Formula, Case, Theory, Wiberg bond order of the Sn–Cl bond, Sn–OH2 Wiberg bond index
aqueous [SnCl2(H2O)] complex, "trigonal pyramidal, spin multiplicity 1", ωB97M-V/SMD//B3LYP-D4 with no outer waters, 0.70, 0.30